HSE06-D3//r²SCAN+rVV10 predicts that atomic F adsorbed on a free monolayer of WSe2 (coverage 0.66 per nm²) (remark: not checked against measurements) has an adsorption energy E_ads (negative = exothermic) of -1.27 eV and a binding energy relative to ½ F2 (negative = more stable than ½ F2) of -0.49 eV.
r2SCAN predicts that Si substituting for Mo at the (114)[1-10] symmetric tilt grain boundary in C11b MoSi2 (one antisite atom per 0.81 nm²) (remark: not checked against measurements; the host has moments that may be an artifact; the fracture surfaces are metastable) has an embrittling potency per antisite atom in the Rice-Wang model, in the sign convention negative = embrittler and positive = cohesion enhancer, antisite atom not moved from its as-cleaved site of -3.49 eV, a change in the work of separation per area (antisite atom left where the cleavage finds it) of -0.69 J/m² and a free-surface segregation energy from a substitutional site in bulk MoSi2 (negative if bound) (antisite atom left where the cleavage finds it) of -6.27 eV.
LAK on r²SCAN geometries predicts that an O atom (bonded to 1 In, 2 Ga and 1 Zn; 3.70 Å from the defect) at an O vacancy holding one H (charge -1; as H on metal; the missing O was bonded to 2 In and 1 Zn; nearest metals In at 2.0 Å, Zn at 2.3 Å, In at 2.5 Å, Ga at 2.8 Å and Ga at 3.4 Å) in amorphous multicomponent oxide with In, Ga and Zn cations in a mole ratio of 3:2:1 (remark: such values missed their lab check; a learned potential made the glass; it may ionize in a larger cell; metals trap two of the electrons, and in HSE06 such forms are almost never as stable as charge +1) has a C_Q(¹⁷O) of 3.14 MHz.
PBEsol ΔSCF on HSE06 geometries gives an O atom (bonded to 1 Si at 1.71 Å and 2 Hf at 2.08 to 2.12 Å; 2.0 Å from the defect's centre; 0.1 Å into the monoclinic HfO2 from the interface) at an O vacancy (charge -1; spin moment 1 μB; 0.2 Å into the monoclinic HfO2 from the interface) in a stack of monoclinic HfO2(001) on amorphous SiO2 (remark: atoms' shifts narrowly missed their lab check; one small model of the interface; the mean of any spin-split line) an O 1s core-level shift relative to the mean binding energy inside the defect-free monoclinic HfO2 of -0.12 eV.
rev-vdW-DF2//r²SCAN+rVV10 predicts that the reaction Hf(CH3)2* + 2 F* → Hf vacancy + HfF2(CH3)2(g) at a top Hf atom (originally bonded to 5 F and 1 O) on a-HfO2 with 6.7 F/nm² (1.19 nm² slab cell) (remark: not checked against measurements; a state may be metastable; one patch of a glass that a learned potential made; the surface is metastable, as it has a lower form) has a desorption energy (E_des) of the etch product of 3.06 eV.
r²SCAN+rVV10 predicts that the reaction Si-C + NH3 → Si-NH2 + H-C of one molecule with one Si-C bond in a-SiCN:H with 21 at.% H (modeled as Si46N32C26H28) (at a representative 1.91 Å Si–C bond, with the attacked Si coordinated by 2 N and 2 C, and the leaving C by 4 Si at 98°, 118° and 137° to that bond) (remark: barely checked against measurements; the glass is a bond-switching model; this glass's gap and easiest reactions may be those of defects; probably about 0.2 eV too low, to judge by coupled cluster on molecules) has an energy of the transition state with respect to the separated reactants (free molecule and glass) of 2.32 eV and a ΔE‡ relative to the molecule's lowest minimum beside the bond of 2.84 eV.
rev-vdW-DF2 predicts that SiCl4 adsorbed on Si-terminated NiSi2(111) precovered with 2.6 Me-amd per nm² (1.54 nm² cell, Me-amd: N,N'-dimethylacetamidinate) (remark: this method missed its lab check on clean surfaces; the clean surface's cell may differ in width) has a ΔΔE_ads vs. clean surface (positive = weaker binding) of 0.00 eV.
r²SCAN on rescaled RPBE geometries gives interstitial N in Co [Fm-3m] (ferromagnetic, under 1 bar each of NH3 and H2, if no compound forms) (remark: the same calculation in RPBE missed its lab check on heats of solution; this functional tends to overestimate metals' moments) a base-10 logarithm of the solid solubility of nitrogen at 100 °C in atoms per matrix atom of -22.8, a base-10 logarithm of the solid solubility of nitrogen at 400 °C in atoms per matrix atom of -12.1 and a base-10 logarithm of the solid solubility of nitrogen at 800 °C in atoms per matrix atom of -6.9.